Calculations on an isolated sheet of HfSeTe (#11) (2-layer-thick film) with MS-PBEl yield a density of states within about 0.2 eV of the Fermi level of 0.104 states/eV per atom.
With DFT (r2SCAN), we obtain for a neutral vacant Ru site (Va_Ru) (12-fold site) in zirconium ruthenium germanide (Zr₄Ru₇Ge₆) (#229) (34-site supercell, all Δμ = 0 relative to the elemental phases) a formation energy of 1.72 eV.
Calculations on a neutral vacant Nb site (Va_Nb) (site 2 of 5) in Nb₁₁Mo intermetallic (#12) (36-atom simulation cell) with DFT (r2SCAN) yield a density of states within about 0.4 eV of the Fermi level of 1.260 states/eV per atom.
Calculations on Mn4FeGe3 (P-31m) with hybrid DFT (HSE06) yield a density of states within about 0.4 eV of the Fermi level of 0.292 states/eV per atom, a spin polarisation near the Fermi level of -21.43 % and a largest spin moment on one atom of 3.804 μB.
Calculations on RuPt intermetallic (#129) with DFT (r2SCAN) yield a density of states within about 0.2 eV of the Fermi level of 0.836 states/eV per atom and a mean Fermi velocity of 5.479 10⁵ m/s.
Calculations on the (010) surface of hafnium manganese oxide (HfMnO₄) (#13) (slab thickness = 10.3 Å) with DFT (PBEsol) (remark: not the ground state) yield a surface energy of 0.95 J/m2.
With DFT (PBEsol), we obtain for the (0001) surface of Ag₆Al intermetallic (#148) (slab thickness = 11.6 Å) a surface energy of 1.05 J/m2.
With hybrid DFT (HSE06), we obtain for the (112̄0) surface of SrCaAu₂Sn₂ intermetallic (#164) (slab thickness = 4.8 Å) a calculated band gap of 0.00 eV.
With PBEsol+DMFT, we obtain for Co substituting for Cr (next to 1 Cr, 1 Se and 5 Te) in Cr5Te6Se2 (C2/m) (1 in 10) a largest lasting moment of a d shell in the paramagnet of 3.419 μB and a largest instantaneous moment of a d shell of 3.639 μB.
Calculations on the (100) surface of titanium aluminum nitride (TiAl₃N₄) (#139) (slab thickness = 8.2 Å) with hybrid DFT (HSE06) yield a density of states within about 0.2 eV of the Fermi level of 0.224 states/eV per atom.
With DFT (r2SCAN), we obtain for Mg₂SnGeN₄ (#7) a volume of 12.8 Å³/atom.
Calculations on Sc2Rh4ZnSn (R-3m) with DFT (PBEsol) (remark: without LO-TO splitting) yield a highest zone-center phonon frequency of 261 cm-1.